Compound, Symmetry, System, observed, Method, Result
hexagonal Zr6GeSb2, P-62m, "P-62m ordering, 50% unlike pairs", -, DFT-r2SCAN, a-axis length 7.589 angstrom; c 3.957 angstrom; D_calc 7.265 g/cm3; mean nearest-neighbour (NN) spacing 2.865 angstrom
Co3Ni3Cu, Cm, -, -, DFT-r2SCAN, a-axis length 8.281 angstrom; b lattice parameter 2.459 angstrom; c 7.421 angstrom; D_calc 9.207 g/cm3; mean nearest-neighbour (NN) spacing 2.445 angstrom; conventional unit cell angle β 96.22 degrees
beta-SnS, Cmcm, -0.8% uniaxial strain along [010], "unstrained SnS (herzenbergite, Pnma): density 5.22 g/cm³", r2SCAN+rVV10, a-axis length 4.070 angstrom; b lattice parameter 11.47 angstrom; c 4.069 angstrom; D_calc 5.272 g/cm3; mean nearest-neighbour (NN) spacing 2.572 angstrom; min. Sn–1NN distance 2.572 angstrom
orthorhombic Al2PAs, Pmn21, -2.4% [010] uniaxial strain, -, DFT-PBEsol, a-axis length 3.972 angstrom; b lattice parameter 13.29 angstrom; c 6.483 angstrom; D_calc 3.102 g/cm3; mean nearest-neighbour (NN) spacing 2.377 angstrom; min. As–1NN distance 2.430 angstrom